First-principles data

rocksalt ScN in Fm-3m, no. 225 (under uniaxial strain of +2.4% in the [110] direction, other dimensions fixed) was studied in GGA-PBEsol, where its density of electronic states g(E) within roughly 0.2 eV on either side of the Fermi level equals 0.028 states/eV per atom, its strain energy per atom equals 8.368 meV per atom and its stress along the uniaxial loading direction (positive for tension) equals 9.783 GPa.

Within DFT-LDA, NiRu2Al in F-43m is found to have a density of electronic states g(E) within roughly 0.2 eV on either side of the Fermi level of 1.184 states/eV per atom and a mean Fermi velocity ⟨v<sub>F</sub>⟩ of 1.643 10⁵ m/s.

B1 CdSe was studied in GGA-PBEsol (remark: doubtful), where its density of electronic states g(E) within roughly 0.2 eV on either side of the Fermi level equals 0.202 states/eV per atom.

Heusler LiRhGa<sub>2</sub> was studied in vdW-DF-cx, where its density of electronic states g(E) within roughly 0.2 eV on either side of the Fermi level equals 0.404 states/eV per atom and its mean Fermi velocity ⟨v<sub>F</sub>⟩ equals 7.938 10⁵ m/s.

Within GGA-PBEsol, cubic ScNi in Pm-3m, no. 221 (at 8 gigapascals) is found to have a density of electronic states g(E) within roughly 0.2 eV on either side of the Fermi level of 0.610 states/eV per atom, a mean Fermi velocity ⟨v<sub>F</sub>⟩ of 6.362 10⁵ m/s, a G<sub>H</sub> of 57.17 GPa, a Young's modulus E in the Hill approximation of 152.2 GPa, an elastic stiffness constant C<sub>11</sub> of 218.0 GPa and an elastic stiffness constant C<sub>12</sub> of 116.7 GPa.

cubic ScMg in Pm-3m, no. 221 (in the ScAg lattice) was studied in GGA-PBEsol, where its density of electronic states g(E) within roughly 0.2 eV on either side of the Fermi level equals 1.150 states/eV per atom, its mean Fermi velocity ⟨v<sub>F</sub>⟩ equals 3.029 10⁵ m/s, its G<sub>H</sub> equals 36.61 GPa, its Young's modulus E in the Hill approximation equals 96.24 GPa, its elastic stiffness constant C<sub>11</sub> equals 104.1 GPa and its elastic stiffness constant C<sub>12</sub> equals 77.49 GPa.

Within AM05, CsCl-type MgY (uniaxial strain ∥ [110]: +0.8%) is found to have a density of electronic states g(E) within roughly 0.2 eV on either side of the Fermi level of 1.243 states/eV per atom, a mean Fermi velocity ⟨v<sub>F</sub>⟩ of 2.925 10⁵ m/s, a direction-averaged Drude plasma frequency of 3.835 eV, a bulk resistivity × MFP, directional mean of 11.26 10⁻¹⁶ Ω m², a strain energy per atom of 0.283 meV per atom and a stress along the uniaxial loading direction (positive for tension) of 0.458 GPa.

Within rSCAN, cubic Nb<sub>3</sub>Au in Pm-3n, no. 223 is found to have a density of electronic states g(E) within roughly 0.2 eV on either side of the Fermi level of 1.431 states/eV per atom.